{"formula": "KMnP4O12", "sg": "C2/m, #12", "xc": "HSE06", "computed band gap [eV]": 3.6}
{"formula": "Sr3La2Pt4Zn2", "sg": "P-3m1, #164", "xc": "r²SCAN+rVV10", "nearest neighbours (Pt–Zn) [Å]": 2.50, "nearest neighbours (La–Pt) [Å]": 2.85, "nearest neighbours (Sr–Pt) [Å]": 3.16}
{"formula": "SrLaNiRuO6", "sg": "Pc, #7", "xc": "r²SCAN+U", "mean Bader basin volume (Sr) [Å³]": 15.3, "mean Bader basin volume (La) [Å³]": 17.5, "mean Bader basin volume (Ni) [Å³]": 8.4, "mean Bader basin volume (Ru) [Å³]": 9.6, "mean Bader basin volume (O) [Å³]": 11.8}
{"formula": "CsCdPO4", "sg": "P21, #4", "xc": "r2SCAN", "electrons per atom (filled shells, Cs 5p)": 6.0, "band centre from the valence band top (filled shells, Cs 5p) [eV]": -6.29, "electrons per atom (filled shells, Cd 4d)": 9.9, "band centre from the valence band top (filled shells, Cd 4d) [eV]": -6.39, "electrons per atom (filled shells, P 3p)": 1.1, "band centre from the valence band top (filled shells, P 3p) [eV]": -4.63}
{"formula": "C10H8ClN3O2", "sg": "P-1, #2", "xc": "r²SCAN+rVV10", "field gradient Vzz (Cl) [×10²¹ V/m²]": 34.8, "field gradient's asymmetry (Cl)": 0.09, "quadrupole coupling size (Cl) [MHz]": 68.7, "highest NQR line (Cl) [MHz]": 34.4}
{"formula": "CsRhMo2O8", "sg": "C2/m, #12", "xc": "r2SCAN", "electron density of states mass [m_e]": 3.4, "effective density of conduction states at 300 K [per cm³]": 1.6e+20, "distance to the next conduction band [eV]": 0.55, "hole mass [m_e]": 2.9, "hole density of states mass [m_e]": 9.9, "effective density of valence states at 300 K [per cm³]": 7.8e+20}
{"formula": "YAuZn2", "sg": "Cmcm", "xc": "r2SCAN", "volume [Å³ per atom]": 19}
{"formula": "RbKTiCl6", "sg": "P312, #149", "xc": "r²SCAN+rVV10", "formation energy [eV per atom]": -2.1}